Calculated properties

* PbTh(PO<sub>4</sub>)<sub>2</sub> [No. 2]: r²SCAN Th 5f PDOS per atom integrated over occupied states 0.5, centre of gravity of the occupied Th 5f states with respect to the top of the valence band -2.78 eV, P 3p PDOS per atom integrated over occupied states 1.0, centre of gravity of the occupied P 3p states with respect to the top of the valence band -5.28 eV, O 2p PDOS per atom integrated over occupied states 4.9, centre of gravity of the occupied O 2p states with respect to the top of the valence band -2.99 eV
* SrRhGa [No. 129]: r²SCAN Rh 4d PDOS per atom integrated over occupied states 8.5, centre of gravity of the occupied Rh 4d states with respect to the Fermi energy -2.53 eV, Ga 4s PDOS per atom integrated over occupied states 1.4, centre of gravity of the occupied Ga 4s states with respect to the Fermi energy -6.55 eV, Ga 4p PDOS per atom integrated over occupied states 2.5, centre of gravity of the occupied Ga 4p states with respect to the Fermi energy -2.42 eV
* GaSnSe3 [Cmc21]: r2SCAN+rVV10 Se 4p PDOS per atom integrated over occupied states 4.4, centre of gravity of the occupied Se 4p states with respect to the Fermi energy -3.19 eV
* ordered Hf<sub>2</sub>In<sub>0.5</sub>Ga<sub>0.5</sub>P [No. 187]: r²SCAN Ga 4s PDOS per atom integrated over occupied states 1.2, centre of gravity of the occupied Ga 4s states with respect to the Fermi energy -6.35 eV, Ga 4p PDOS per atom integrated over occupied states 2.2, centre of gravity of the occupied Ga 4p states with respect to the Fermi energy -2.29 eV, P 3p PDOS per atom integrated over occupied states 3.6, centre of gravity of the occupied P 3p states with respect to the Fermi energy -4.53 eV
* Ta3Nb4Mo [P4/mmm]: r²SCAN Ta 5d PDOS per atom integrated over occupied states 3.9, centre of gravity of the occupied Ta 5d states with respect to the Fermi energy -1.66 eV, Nb 4d PDOS per atom integrated over occupied states 4.3, centre of gravity of the occupied Nb 4d states with respect to the Fermi energy -1.78 eV, Mo 4d PDOS per atom integrated over occupied states 5.3, centre of gravity of the occupied Mo 4d states with respect to the Fermi energy -1.86 eV
* EuPd<sub>2</sub>Pt<sub>3</sub> [No. 191]: r²SCAN Pt 5d PDOS per atom integrated over occupied states 8.9, centre of gravity of the occupied Pt 5d states with respect to the Fermi energy -3.19 eV
* LaYPd<sub>4</sub>In<sub>2</sub> [No. 187]: r²SCAN Pd 4d PDOS per atom integrated over occupied states 9.3, centre of gravity of the occupied Pd 4d states with respect to the Fermi energy -3.17 eV, In 5s PDOS per atom integrated over occupied states 1.2, centre of gravity of the occupied In 5s states with respect to the Fermi energy -5.99 eV, In 5p PDOS per atom integrated over occupied states 2.1, centre of gravity of the occupied In 5p states with respect to the Fermi energy -2.67 eV
* NiCuIn<sub>4</sub> [No. 140]: r²SCAN In 5p PDOS per atom integrated over occupied states 2.1, centre of gravity of the occupied In 5p states with respect to the Fermi energy -3.71 eV
* TlIn<sub>2</sub>PuI<sub>6</sub> [No. 146]: r2SCAN+U Pu 6d PDOS per atom integrated over occupied states 2.0, Pu 5f PDOS per atom integrated over occupied states 5.3, centre of gravity of the occupied Pu 5f states with respect to the top of the valence band -1.39 eV, I 5p PDOS per atom integrated over occupied states 5.2, centre of gravity of the occupied I 5p states with respect to the top of the valence band -2.00 eV
* Al<sub>2</sub>BiSb [No. 122]: r2SCAN+rVV10 Al 3p PDOS per atom integrated over occupied states 1.9, Bi 6s PDOS per atom integrated over occupied states 1.5, centre of gravity of the occupied Bi 6s states with respect to the top of the valence band -10.99 eV, Bi 6p PDOS per atom integrated over occupied states 3.5, centre of gravity of the occupied Bi 6p states with respect to the top of the valence band -2.44 eV, Sb 5s PDOS per atom integrated over occupied states 1.4
* GeNbTe<sub>4</sub> [No. 36]: r2SCAN+rVV10 Ge 4s PDOS per atom integrated over occupied states 1.6, centre of gravity of the occupied Ge 4s states with respect to the Fermi energy -8.71 eV, Ge 4p PDOS per atom integrated over occupied states 2.5, Nb 4d PDOS per atom integrated over occupied states 4.3, centre of gravity of the occupied Nb 4d states with respect to the Fermi energy -2.93 eV, Te 5s PDOS per atom integrated over occupied states 1.8
* CsRbCu<sub>2</sub>ZrSe<sub>4</sub> [No. 3]: r2SCAN+rVV10 Cs 5p PDOS per atom integrated over occupied states 6.0, centre of gravity of the occupied Cs 5p states with respect to the top of the valence band -8.48 eV, Rb 4p PDOS per atom integrated over occupied states 6.0, centre of gravity of the occupied Rb 4p states with respect to the top of the valence band -11.31 eV, Cu 3d PDOS per atom integrated over occupied states 9.7, centre of gravity of the occupied Cu 3d states with respect to the top of the valence band -1.64 eV
* ZrFeRhAl [No. 216]: r²SCAN Zr 4d PDOS per atom integrated over occupied states 3.1, centre of gravity of the occupied Zr 4d states with respect to the top of the valence band -2.80 eV, Fe 3d PDOS per atom integrated over occupied states 7.0, centre of gravity of the occupied Fe 3d states with respect to the top of the valence band -1.37 eV, Rh 4d PDOS per atom integrated over occupied states 8.3, centre of gravity of the occupied Rh 4d states with respect to the top of the valence band -3.27 eV
* LaYZn2In2 [P-3m1]: r²SCAN La 5d PDOS per atom integrated over occupied states 2.3, centre of gravity of the occupied La 5d states with respect to the Fermi energy -1.62 eV, La 4f PDOS per atom integrated over occupied states 0.1, centre of gravity of the occupied La 4f states with respect to the Fermi energy -1.28 eV, Y 4d PDOS per atom integrated over occupied states 2.3, centre of gravity of the occupied Y 4d states with respect to the Fermi energy -2.11 eV
* WTeSe<sub>3</sub>I [No. 2]: r2SCAN+rVV10 W 5d PDOS per atom integrated over occupied states 5.0, Te 5s PDOS per atom integrated over occupied states 1.9, centre of gravity of the occupied Te 5s states with respect to the top of the valence band -11.02 eV, Te 5p PDOS per atom integrated over occupied states 3.8, centre of gravity of the occupied Te 5p states with respect to the top of the valence band -3.12 eV, Se 4p PDOS per atom integrated over occupied states 4.1
* Rh<sub>6</sub>Ga<sub>5</sub>Al [No. 71]: r²SCAN Rh 4d PDOS per atom integrated over occupied states 8.4, centre of gravity of the occupied Rh 4d states with respect to the Fermi energy -3.39 eV, Ga 4s PDOS per atom integrated over occupied states 1.0, centre of gravity of the occupied Ga 4s states with respect to the Fermi energy -8.45 eV, Ga 4p PDOS per atom integrated over occupied states 2.1, centre of gravity of the occupied Ga 4p states with respect to the Fermi energy -5.02 eV
* YZr<sub>2</sub>In [No. 123]: r²SCAN Y 4d PDOS per atom integrated over occupied states 2.2, centre of gravity of the occupied Y 4d states with respect to the Fermi energy -1.45 eV, Zr 4d PDOS per atom integrated over occupied states 3.1, centre of gravity of the occupied Zr 4d states with respect to the Fermi energy -1.16 eV, In 5s PDOS per atom integrated over occupied states 1.1, centre of gravity of the occupied In 5s states with respect to the Fermi energy -6.00 eV
* NbGaSb [No. 129]: r²SCAN Nb 4d PDOS per atom integrated over occupied states 4.4, centre of gravity of the occupied Nb 4d states with respect to the Fermi energy -1.95 eV, Ga 4s PDOS per atom integrated over occupied states 1.0, centre of gravity of the occupied Ga 4s states with respect to the Fermi energy -6.16 eV, Ga 4p PDOS per atom integrated over occupied states 2.1, centre of gravity of the occupied Ga 4p states with respect to the Fermi energy -2.87 eV
* LaAl<sub>2</sub>CmO<sub>6</sub> [No. 44]: r²SCAN La 5d PDOS per atom integrated over occupied states 1.2, centre of gravity of the occupied La 5d states with respect to the top of the valence band -3.34 eV, La 4f PDOS per atom integrated over occupied states 0.2, centre of gravity of the occupied La 4f states with respect to the top of the valence band -2.34 eV, Al 3p PDOS per atom integrated over occupied states 0.6, centre of gravity of the occupied Al 3p states with respect to the top of the valence band -4.61 eV
* Sc<sub>3</sub>MnNi<sub>8</sub> [No. 160]: r²SCAN Sc 3d PDOS per atom integrated over occupied states 2.0, centre of gravity of the occupied Sc 3d states with respect to the Fermi energy -2.41 eV, Mn 3d PDOS per atom integrated over occupied states 5.5, centre of gravity of the occupied Mn 3d states with respect to the Fermi energy -3.26 eV, Ni 3d PDOS per atom integrated over occupied states 8.9, centre of gravity of the occupied Ni 3d states with respect to the Fermi energy -2.09 eV
* ScFe2GeC [Cmcm]: r²SCAN Sc 3d PDOS per atom integrated over occupied states 1.8, centre of gravity of the occupied Sc 3d states with respect to the Fermi energy -2.86 eV, Fe 3d PDOS per atom integrated over occupied states 6.8, centre of gravity of the occupied Fe 3d states with respect to the Fermi energy -2.83 eV, Ge 4s PDOS per atom integrated over occupied states 1.4, centre of gravity of the occupied Ge 4s states with respect to the Fermi energy -9.86 eV
* InBrF<sub>2</sub> [No. 12]: r2SCAN+rVV10 In 5s PDOS per atom integrated over occupied states 0.6, centre of gravity of the occupied In 5s states with respect to the top of the valence band -5.24 eV, In 5p PDOS per atom integrated over occupied states 0.7, centre of gravity of the occupied In 5p states with respect to the top of the valence band -3.26 eV, Br 4p PDOS per atom integrated over occupied states 5.2, centre of gravity of the occupied Br 4p states with respect to the top of the valence band -1.27 eV
* MgVCu4Al2 [P4/mmm]: r²SCAN V 3d PDOS per atom integrated over occupied states 4.0, centre of gravity of the occupied V 3d states with respect to the Fermi energy -1.96 eV, Cu 3d PDOS per atom integrated over occupied states 9.7, centre of gravity of the occupied Cu 3d states with respect to the Fermi energy -3.86 eV, Al 3p PDOS per atom integrated over occupied states 3.1, centre of gravity of the occupied Al 3p states with respect to the Fermi energy -3.65 eV
* melilite-type distrontium magnesium disilicate: r²SCAN Si 3p PDOS per atom integrated over occupied states 0.9, centre of gravity of the occupied Si 3p states with respect to the top of the valence band -3.39 eV, O 2p PDOS per atom integrated over occupied states 5.3, centre of gravity of the occupied O 2p states with respect to the top of the valence band -1.86 eV
* V6RhCu [Pm-3]: r²SCAN V 3d PDOS per atom integrated over occupied states 4.0, centre of gravity of the occupied V 3d states with respect to the Fermi energy -1.76 eV, Rh 4d PDOS per atom integrated over occupied states 8.2, centre of gravity of the occupied Rh 4d states with respect to the Fermi energy -3.87 eV, Cu 3d PDOS per atom integrated over occupied states 9.6, centre of gravity of the occupied Cu 3d states with respect to the Fermi energy -3.82 eV
* magnesium bichromate [No. 4]: r²SCAN Cr 3d PDOS per atom integrated over occupied states 3.9, centre of gravity of the occupied Cr 3d states with respect to the top of the valence band -3.75 eV, O 2p PDOS per atom integrated over occupied states 4.7, centre of gravity of the occupied O 2p states with respect to the top of the valence band -2.24 eV
* HfTa3N6 [P21/m]: r²SCAN Hf 5d PDOS per atom integrated over occupied states 2.1, centre of gravity of the occupied Hf 5d states with respect to the Fermi energy -4.81 eV, Ta 5d PDOS per atom integrated over occupied states 2.7, centre of gravity of the occupied Ta 5d states with respect to the Fermi energy -5.59 eV, N 2p PDOS per atom integrated over occupied states 4.1, centre of gravity of the occupied N 2p states with respect to the Fermi energy -4.88 eV
* YNi<sub>4</sub>Sn<sub>6</sub> [No. 121]: r²SCAN Sn 5p PDOS per atom integrated over occupied states 2.7, centre of gravity of the occupied Sn 5p states with respect to the Fermi energy -3.81 eV
* Sc2CrF8 [C2/m]: r2SCAN+U Sc 3d PDOS per atom integrated over occupied states 1.0, centre of gravity of the occupied Sc 3d states with respect to the top of the valence band -6.96 eV, Cr 3d PDOS per atom integrated over occupied states 4.3, centre of gravity of the occupied Cr 3d states with respect to the top of the valence band -1.65 eV, F 2p PDOS per atom integrated over occupied states 5.6, centre of gravity of the occupied F 2p states with respect to the top of the valence band -6.26 eV
* Zr<sub>4</sub>IrCu<sub>3</sub> [No. 166]: r²SCAN Zr 4d PDOS per atom integrated over occupied states 3.2, centre of gravity of the occupied Zr 4d states with respect to the Fermi energy -2.29 eV, Ir 5d PDOS per atom integrated over occupied states 7.9, centre of gravity of the occupied Ir 5d states with respect to the Fermi energy -3.53 eV, Cu 3d PDOS per atom integrated over occupied states 9.7, centre of gravity of the occupied Cu 3d states with respect to the Fermi energy -3.30 eV
* CaCo<sub>2</sub>O<sub>2</sub>(PO<sub>4</sub>)<sub>2</sub> [No. 70]: r2SCAN+U Co 3d PDOS per atom integrated over occupied states 6.9, centre of gravity of the occupied Co 3d states with respect to the Fermi energy -3.90 eV, P 3p PDOS per atom integrated over occupied states 1.0, centre of gravity of the occupied P 3p states with respect to the Fermi energy -5.19 eV, O 2p PDOS per atom integrated over occupied states 5.0, centre of gravity of the occupied O 2p states with respect to the Fermi energy -3.05 eV
* VW7 [P4/mmm]: r²SCAN V 3d PDOS per atom integrated over occupied states 3.9, centre of gravity of the occupied V 3d states with respect to the Fermi energy -1.97 eV, W 5d PDOS per atom integrated over occupied states 4.9, centre of gravity of the occupied W 5d states with respect to the Fermi energy -3.00 eV